Simulation summary

Q: What does RPBE//r²SCAN+rVV10 give for the etch step (*O)3Si(OH) + HCl(g) → (*O)3SiCl + H2O(g) (HCl replacing OH) on amorphous SiO2 with 1.4 free OH per nm² (at the Si that starts bonded to O at 1.62, O at 1.64, O at 1.64 and O at 1.66 Å, whose 1.62 Å bond breaks, 1.45 nm² cell) (remark: not checked against measurements; one patch of a glass that a learned potential made; one site of one small amorphous model; the surface is metastable, as it has a lower form)?
A: The adsorption energy before reaction (negative if bound) is -0.07 eV.

Q: What does HSE06-D3(BJ)//r²SCAN+rVV10 give for the reaction SiCl4(g) → SiCl3* + Cl* (dissociative adsorption; SiCl3 goes to the C atom and Cl to the Si atom) at an atom of a step's edge and the lower terrace's nearest (bare C and bare Si) on stepped 4H-SiC(0001) surface with bilayer steps, H-terminated except at the reaction site (2.62 nm² supercell) (remark: not checked against measurements)?
A: The adsorption energy before reaction (negative if bound) is -0.53 eV and the reaction energy (from the separated reactants to the product) is -2.82 eV.

Q: What does ωB97M-V//r²SCAN+rVV10 with a CCSD(T) cluster correction give for the etch step (*Si)2SiCl2 + HCl(g) → (*Si)SiCl3 + *SiH (HCl breaking the Si-Si back bond; once the site has reacted with 1 HCl) on silicon (100)-(2×1) with a single chlorine on each dimer atom (1.18 nm² supercell) (remark: not checked against measurements; includes the strain of a crowded layer)?
A: The adsorption energy before reaction (negative if bound) is -0.18 eV and the reaction energy (from the separated reactants to the product) is -0.69 eV.

Task: estimate the HSE06-D3(BJ)//r²SCAN+rVV10 result for the reaction Ge2H6(g) + Cl* → GeH3* + GeH3Cl(g) (exchange with a surface group; the two bonds swap partners) at a surface Ge atom next to Si on Cl-passivated Si(001)-(2×1) (2.36 nm² supercell) (remark: not checked against measurements).
Answer: adsorption energy before reaction (negative if bound) -0.31 eV, reaction energy (from the separated reactants to the separated products) -0.37 eV and reaction energy (from the separated reactants to the adsorbed products, before desorption) -0.35 eV

Task: estimate the rev-vdW-DF2//r²SCAN+rVV10 result for the etch step (*Ge)SiH2F + H(g) → *Ge• + SiH3F(g) (H• breaking the last Si-Ge back bond, from the Si side) on H/Ge(111) at a coverage of one H on every top-layer Ge atom (cell area 1.25 nm²) (remark: not checked against measurements).
Answer: adsorption energy before reaction (negative if bound) -0.04 eV, reaction energy (from the separated reactants to the separated products) -1.34 eV, reaction energy (from the separated reactants to the adsorbed products, before desorption) -1.54 eV and desorption energy of the gaseous product 0.20 eV

Q: What does rev-vdW-DF2//r²SCAN+rVV10 give for the reaction O-H* + SiH3(NiPr2) → O-SiH3* + HNiPr2 (first ligand exchange) on hydroxylated (0001) surface of α-Al2O3 with a bridging OH density of 15.3 nm⁻² (1.37 nm² supercell) (remark: not checked against measurements)?
A: The adsorption energy before reaction (negative if bound) is -0.57 eV, the reaction energy (from the separated reactants to the separated products) is -0.57 eV, the reaction energy (from the separated reactants to the separated products, at the best site found) is -0.79 eV, the reaction energy (from the separated reactants to the adsorbed products, before desorption) is -1.06 eV and the desorption energy of the gaseous product is 0.49 eV.